DFT results

crystal	symmetry	case	measured	method	remark	result
trigonal Zn<sub>2</sub>HgSeTe<sub>2</sub>	P3m1, No. 156	(10-10)-plane biaxial strain: +1.5%	-	r²SCAN	-	unit-cell edge length c 10.75 Å; calculated density 6.287 g cm⁻³; nearest-neighbor distance averaged over all atoms 2.597 Å; shortest Hg–neighbor distance in the first coordination shell 2.696 Å; maximum first-shell Hg–neighbour separation r<sub>max</sub> 2.838 Å; out-of-plane strain normal to (10-10) -1.269 %
trigonal Co<sub>2</sub>PtMn<sub>3</sub>Sb<sub>3</sub>	P3m1, No. 156	-	-	PET-OMat-S (machine-learned potential)	-	mean atomic volume 17.6 Å^3/atom
dolomite-type MgCdC<sub>2</sub>O<sub>6</sub>	-	-	-	GLLB-SC	-	calculated E<sub>g</sub> (direct) 7.254 eV
TiGe	F-43m	-	TiGe (orthorhombic, Pmm2): density = 5.86 g/cm³	GGA-PBEsol	-	calculated density 4.185 g cm⁻³; nearest-neighbor distance averaged over all atoms 2.495 Å; a 5.761 Å; average distance from the Ti site to its 4 nearest neighbors 2.495 Å
monoclinic W<sub>2</sub>InCuO<sub>8</sub>	C2/c, No. 15	+2.4% biaxial strain in (100), no Poisson relaxation	-	PET-OMAD-S (machine-learned potential)	-	strain energy 11.89 meV/atom; mean in-plane normal stress in the tension-positive convention 6.502 GPa
hexagonal CuNiZr	P-62m, No. 189	-	-	GGA-PBE	-	mean atomic volume 15.1 Å^3/atom
In4Al2B2Sb3As5	Amm2	+1.12% shear strain between [100] and [010]	-	r2SCAN+rVV10	doubtful: the gap is so narrow that the bands may be crossed or inverted	calculated E<sub>g</sub> (direct) 0.069 eV
tetragonal Mn<sub>9</sub>PtFe<sub>2</sub>	P4/mmm, No. 123	-1.5% strain applied along the [100] axis	-	SevenNet-0 (machine-learned potential)	-	strain energy 0.297 meV/atom; uniaxial stress (+ tensile, − compressive) -0.558 GPa
ilmenite-type manganese metagermanate	R-3, No. 148	-2% strain applied along the [0001] axis	-	PET-OMat-S (machine-learned potential)	-	strain energy 2.685 meV/atom; uniaxial stress (+ tensile, − compressive) -3.878 GPa
tetragonal Al<sub>4</sub>CuRh	P4/mmm, No. 123	-	-	MACE-MPA-0 (machine-learned potential)	-	lowest zone-center optical phonon frequency (negative if imaginary) 97.27 cm-1
tetragonal Ru<sub>2</sub>MoTi	P4/mmm, No. 123	-	-	MS2	-	formation enthalpy -0.29 eV/atom
Ba2SrTi3O9	Cm	-0.5% biaxial strain in the (001) plane	-	r²SCAN	-	mean atomic volume 12.5 Å^3/atom
Sb2SeTe2	-	sheet, +1% uniaxial strain along a shortest lattice vector, other dimensions held	-	PBE+D3(BJ)+SOC	doubtful	E<sub>vac</sub> − E<sub>CBM</sub> 4.89 eV
rhombohedral Sn<sub>5</sub>GeSi<sub>4</sub>	R3m, No. 160	+2% biaxial strain in (11-20), no Poisson relaxation	-	GGA-PBE	-	density of states within about 0.2 eV of the Fermi energy 0.176 states/eV per atom
trigonal AlBN<sub>2</sub>	P3m1, No. 156	at a pressure of 20 GPa	-	HSE06@PBE	-	calculated bandgap 5.19 eV
orthorhombic GeSiO<sub>4</sub>	Cmmm, No. 65	(100)-plane biaxial strain: +1%	-	GGA-PBE	-	strain energy 3.142 meV/atom; mean in-plane normal stress in the tension-positive convention 6.052 GPa